Simulation summary

Compound & Symmetry & System & Method & Theoretical band gap E$_g$ [eV] \\
\hline
ordered Ge$_{0.5}$Si$_{0.5}$C & P$\bar{6}$m2, #187 & under uniaxial strain of +0.5% in the [11$\bar{2}$0] direction & GFN1-xTB (tight binding) & 2.02 \\
Ta-V compound Ta$_5$V & P4/mmm, #123 & - & rev-vdW-DF2 & 0.00 \\